When La-site Zr (Zr<sub>La</sub>) in LaCoC (space group P4<sub>2</sub>/mmc) (on 1 of 8 sublattice sites) is calculated with r2SCAN, the electronic density of states near the Fermi level (within about 0.4 eV) is 0.620 states/eV per atom. When Cu-site Zr (Zr<sub>Cu</sub>) in Ca<sub>2</sub>CuO<sub>3</sub> (space group Immm) (Zr doping level: 20%) is calculated with LDA, the electronic density of states near the Fermi level (within about 0.4 eV) is 0.247 states/eV per atom. We ran PBEsol on a neutral vacancy on the Zn sublattice (V<sub>Zn</sub>) (5-fold site) in La<sub>2</sub>AgZn<sub>3</sub>Ga<sub>4</sub> (space group P-4m2) (supercell of 30 atoms) and found that its electronic density of states near the Fermi level (within about 0.4 eV) is 0.473 states/eV per atom. We ran GAM on In<sub>4</sub>Ga<sub>3</sub>As<sub>2</sub>Sb<sub>5</sub> (space group P1) and found that its electronic density of states near the Fermi level (within about 0.4 eV) is 0.514 states/eV per atom. When Ga<sub>2</sub>AlNAs<sub>2</sub> (space group Cm) is calculated with HSE06, the electronic density of states near the Fermi level (within about 0.4 eV) is 0.013 states/eV per atom. When a neutral Se-on-Pt antisite defect (Se<sub>Pt</sub>) (site 3 of 5) in ordered PtSe<sub>1.8</sub>Te<sub>0.2</sub> (space group P3m1) (supercell of 60 atoms) is calculated with r2SCAN, the electronic density of states near the Fermi level (within about 0.4 eV) is 0.234 states/eV per atom. When the (1 1 0) NiBi<sub>2</sub> surface (space group Pa-3) (d<sub>slab</sub> = 6.9 Å) is calculated with LDA, the electronic density of states near the Fermi level (within about 0.4 eV) is 0.541 states/eV per atom. When CsRu<sub>2</sub>P<sub>2</sub> (space group I4/mmm) is calculated with PBEsol, the electronic density of states near the Fermi level (within about 0.4 eV) is 0.491 states/eV per atom, the Voigt–Reuss–Hill shear modulus is 34.49 GPa, the Young's modulus (Voigt–Reuss–Hill average) is 85.90 GPa, the single-crystal elastic constant C11 is 136.4 GPa, the single-crystal elastic constant C12 is 84.09 GPa and the single-crystal elastic constant C13 is 22.93 GPa.